DFT results

Na2TaBiO6 [No. 225], P = 12 GPa by HSEsol -> theoretical E_gap 3.28 eV
tungsten diselenide (WSe2), two-dimensional crystal, lattice parameters set to WS2 values by PW91 -> theoretical E_gap 1.44 eV
L10 NiFe, +3% isotropic strain within the (110) plane by r2SCAN meta-GGA -> theoretical E_gap 0.00 eV
ordered In0.25Sc0.75N [No. 187] by r2SCAN+D3(BJ) -> theoretical E_gap 1.75 eV